Calculated properties

According to HSE06 (relaxed in HSE06), F on O's site in amorphous InGaZnO4 (at an O site originally bonded to Ga at 1.88 Å, Zn at 2.06 Å, Ga at 2.15 Å, In at 2.18 Å) (remark: a learned potential made the glass; not checked against measurements; one site in one model; may include the glass's own relaxation) has a charge-state transition level (+/−) under the CBM of -1.02 eV.